DFT results

MACE-MPA-0 (machine-learned potential) run on Ca2MgTl4Al2 in C2/m (remark: doubtful: the cell and its end members may not have kept one structure) finished: ΔE_mix vs. C2/m Ca₃Tl₄Al₂ and C2/m Mg₃Tl₄Al₂ = -7.475 meV per atom